First-principles data

| Formula | System | Theory | Remark | Adsorption energy before reaction (negative if bound) [eV] |
|---|---|---|---|---|
| α-cristobalite SiO2(101) with 4.9 single silanols per nm² | reaction In-O-H* + ZnEt2 → In-O-ZnEt* + C2H6 (next cycle's ligand exchange; following O-H* + InMe3 → O-InMe2* + CH4 and then O-InMe2* + H2O → O-InMe(OH)* + CH4 and then O-InMe(OH)* + H2O → O-In(OH)2* + CH4; the grafted In is bonded to one O and one OH of the surface), 1.63 nm² cell | rev-vdW-DF2//r²SCAN+rVV10 | not checked against measurements; the starting surface has a lower form | -0.54 |